Calculations on an added F atom (bonded to 1 Si at 1.60 Å; 0.9 Å into the amorphous SiO2 from the Si/SiO2 interface at the channel's lower face) at a Si dangling bond (backed by two Si and one O) with added F (charge 0; 0.2 Å into the amorphous SiO2 from the Si/SiO2 interface at the channel's lower face) in a stack of Si(001)/nitrided SiO2/HfO2 stack with hybrid DFT (HSE06) (remark: one small model of the interface) yield an intrinsic-atomic-orbital (IAO) charge of F (ground state) of -0.54 e.

Calculations on the band of the bend of OH bonded to Si (mixed with the Si-O stretch of OH bonded to Si; motion of the slab's own bonds; 3 modes per cell) at the reacting site after the step Ga-O-H* + HfCl4 → Ga-O-HfCl3* + HCl (earlier: GaMe3 binds at O-H and loses Me as CH4, then H2O replaces the grafted group's Me with OH, releasing CH4 (twice)) on α-cristobalite SiO2(101) with a single-silanol density of 4.9 nm⁻² (slab model with a cell area of 1.6 nm²) with r2SCAN+rVV10 (remark: not checked against measurements; the product may have lower forms) yield an infrared intensity (per cell, field normal to the surface) of 220 km/mol.

With r2SCAN with semicore states, we obtain for a Ga atom (bonded to 5 O at 1.87 to 2.01 Å) in amorphous ternary oxide containing gallium and zinc in a mole ratio of 5 to 1 (pristine, quenched model 8) (remark: such values missed their lab check; a learned potential made the glass) a quadrupole coupling C_Q of ⁷¹Ga of 25.5 MHz.

Calculations on the surface reaction MoBr4_ad → MoBr3_ad + Br_ad on Si-terminated MoSi2(112) (tetragonal phase) in the presence of 8.1 coadsorbed Cl per nm² (periodic surface cell of 1.24 square nanometres) with optB88-vdW//rev-vdW-DF2 (remark: the same calculation in rev-vdW-DF2 missed its lab check on clean surfaces' barriers; the layer has a lower arrangement that the search missed; the saddle has no imaginary mode on a rigid slab; the surface itself rearranges; the layer rearranges into a higher form than its reference, and a lower one may exist; may include a further rebuilding of the surface; it binds differently on the clean surface) yield an energy of the transition state less that on the clean surface, both relative to the gas of 3.78 eV.